Calculated properties

[r²SCAN+rVV10] lone Ru atom on free-standing graphene with a single C vacancy, strained by +4% biaxially, at the transition state for passing through (remark: the spin state depends on the k-mesh): Hirshfeld moment of Ru = 0.91 μB, net spin moment = 1.01 μB